First-principles data

We ran r2SCAN+rVV10//rev-vdW-DF2 on the reaction Ni(dmap)2(g) + 2 Al(CH3)3(g) → Ni(s) + 2 Al(dmap)(CH3)2(g) + C2H2(g) + 2 H2(g) (dmap: 1-dimethylamino-2-propoxide) (remark: this method missed its lab check, putting depositions too far uphill) and found that its electronic reaction energy is -0.70 eV, its reaction free energy with each gas at 1 bar (200 °C) is -2.02 eV, its reaction free energy with each gas at 1 bar (300 °C) is -2.22 eV and its reaction free energy with each gas at 1 bar (400 °C) is -2.43 eV.
When the reaction CoCp2(g) + 2 SiH2I2(g) → CoSi2(s) + 2/3 CpH(g) + 10/3 C2H2(g) + 5/3 H2(g) + 2 I2(g) is calculated with rev-vdW-DF2 (remark: this method missed its lab check, putting depositions too far uphill), the electronic reaction energy is 7.55 eV, the reaction free energy with each gas at 1 bar (200 °C) is 4.17 eV, the reaction free energy with each gas at 1 bar (300 °C) is 3.54 eV and the reaction free energy with each gas at 1 bar (400 °C) is 2.90 eV.
We ran optB88-vdW//rev-vdW-DF2 on the reaction Ti(C6H6)2(g) + 14 H2(g) + 2 SiH4(g) → TiSi2(s) + 12 CH4(g) (remark: this method missed its lab check, putting depositions too far uphill) and found that its electronic reaction energy is -14.21 eV, its reaction free energy with each gas at 1 bar (200 °C) is -9.18 eV, its reaction free energy with each gas at 1 bar (300 °C) is -8.69 eV and its reaction free energy with each gas at 1 bar (400 °C) is -8.14 eV.
When the reaction MoF6(g) + 6 SiH(CH3)3(g) → Mo(s) + 6 SiF(CH3)3(g) + 3 H2(g) is calculated with optB88-vdW//rev-vdW-DF2 (remark: this method missed its lab check, putting depositions too far uphill), the electronic reaction energy is -6.79 eV, the reaction free energy with each gas at 1 bar (200 °C) is -7.98 eV, the reaction free energy with each gas at 1 bar (300 °C) is -8.21 eV and the reaction free energy with each gas at 1 bar (400 °C) is -8.44 eV.
We ran RPBE//rev-vdW-DF2 on the reaction 5 MoF5(g) + 34/3 SiH3CH3(g) → Mo5Si3(s) + 25/3 SiF3CH3(g) + 31/2 H2(g) + 3 CH4(g) (remark: this method missed its lab check, putting depositions too far uphill) and found that its electronic reaction energy is -31.52 eV, its reaction free energy with each gas at 1 bar (200 °C) is -35.48 eV, its reaction free energy with each gas at 1 bar (300 °C) is -36.25 eV and its reaction free energy with each gas at 1 bar (400 °C) is -37.06 eV.
We ran RPBE//rev-vdW-DF2 on the reaction of W(CO)6 vapor with 3 equiv of O2 gas yielding solid tungsten and 6 equiv of CO2 gas (remark: this method missed its lab check, putting depositions too far uphill) and found that its electronic reaction energy is -13.95 eV, its reaction free energy with each gas at 1 bar (200 °C) is -14.63 eV, its reaction free energy with each gas at 1 bar (300 °C) is -14.80 eV and its reaction free energy with each gas at 1 bar (400 °C) is -14.97 eV.
We ran RPBE//rev-vdW-DF2 on the reaction 2 Ni(dmap)2(g) + 7 Al(CH3CH(CH2)CH3)3(g) → Ni2Al3(s) + 4 Al(CH3CH(CH2)CH3)2(dmap)(g) + 13 CH3C(CH2)CH3(g) + 13/2 H2(g) (dmap: 1-dimethylamino-2-propoxide) (remark: this method missed its lab check, putting depositions too far uphill) and found that its electronic reaction energy is -4.16 eV, its reaction free energy with each gas at 1 bar (200 °C) is -15.89 eV, its reaction free energy with each gas at 1 bar (300 °C) is -17.96 eV and its reaction free energy with each gas at 1 bar (400 °C) is -20.04 eV.
We ran r2SCAN+rVV10//rev-vdW-DF2 on the reaction HfF4(g) + 3 SiH3CH3(g) → HfSi(s) + 2 SiF2(g) + 3 H2(g) + 3 CH4(g) (remark: this method missed its lab check, putting depositions too far uphill) and found that its electronic reaction energy is 2.18 eV, its reaction free energy with each gas at 1 bar (200 °C) is 0.00 eV, its reaction free energy with each gas at 1 bar (300 °C) is -0.45 eV and its reaction free energy with each gas at 1 bar (400 °C) is -0.89 eV.
We ran optB88-vdW//rev-vdW-DF2 on the reaction MoI4(g) + 2 SiH4(g) → MoSi2(s) + 4 H2(g) + 2 I2(g), per MoI4 consumed (remark: this method missed its lab check, putting depositions too far uphill) and found that its electronic reaction energy is -0.19 eV, its reaction free energy with each gas at 1 bar (200 °C) is -1.68 eV, its reaction free energy with each gas at 1 bar (300 °C) is -1.95 eV and its reaction free energy with each gas at 1 bar (400 °C) is -2.24 eV.
We ran RPBE//rev-vdW-DF2 on the reaction 2 Pt(s) + SiH4(g) → Pt2Si(s) + 2 H2(g) (remark: not checked against measurements) and found that its electronic reaction energy is -2.13 eV, its reaction free energy with each gas at 1 bar (200 °C) is -2.63 eV, its reaction free energy with each gas at 1 bar (300 °C) is -2.72 eV and its reaction free energy with each gas at 1 bar (400 °C) is -2.82 eV.
When the reaction Cu(acac)2(g) + 6 Al(CH3)2Cl(g) → CuAl(s) + 2 Al(acac)(CH3)2(g) + 3 Al(CH3)Cl2(g) + 5 CH3(g) (acac: acetylacetonate) is calculated with optB88-vdW//rev-vdW-DF2 (remark: this method missed its lab check, putting depositions too far uphill), the electronic reaction energy is 3.80 eV, the reaction free energy with each gas at 1 bar (200 °C) is 1.84 eV, the reaction free energy with each gas at 1 bar (300 °C) is 1.52 eV and the reaction free energy with each gas at 1 bar (400 °C) is 1.19 eV.
When the reaction Ni(iPr-dad)2(g) + 2 SiH3N(CH3)2(g) → NiSi2(s) + 2 iPr-dad(g) + 2 CH3CN(g) + 6 H2(g) (iPr-dad: 1,4-diisopropyl-1,4-diazabutadiene) is calculated with rev-vdW-DF2 (remark: this method missed its lab check, putting depositions too far uphill), the electronic reaction energy is 2.96 eV, the reaction free energy with each gas at 1 bar (200 °C) is -2.54 eV, the reaction free energy with each gas at 1 bar (300 °C) is -3.49 eV and the reaction free energy with each gas at 1 bar (400 °C) is -4.45 eV.
When Pt(CH2CHCH2)2(g) + 6 (CH3)2NNH2(g) → Pt(s) + 6 CH3NCH2(g) + 6 HCN(g) + 11 H2(g) is calculated with RPBE//rev-vdW-DF2 (remark: this method missed its lab check, putting depositions too far uphill), the electronic reaction energy is 7.86 eV, the reaction free energy with each gas at 1 bar (200 °C) is -6.11 eV, the reaction free energy with each gas at 1 bar (300 °C) is -8.39 eV and the reaction free energy with each gas at 1 bar (400 °C) is -10.70 eV.
We ran RPBE//rev-vdW-DF2 on the reaction Ru(cymene)(chd)(g) + 5/2 (CH3)3CNH2(g) → Ru(s) + 47/4 C2H4(g) + 5/2 HCN(g) (chd: 1,3-cyclohexadiene, cymene: p-cymene) (remark: this method missed its lab check, putting depositions too far uphill) and found that its electronic reaction energy is 9.85 eV, its reaction free energy with each gas at 1 bar (200 °C) is 0.08 eV, its reaction free energy with each gas at 1 bar (300 °C) is -1.72 eV and its reaction free energy with each gas at 1 bar (400 °C) is -3.50 eV.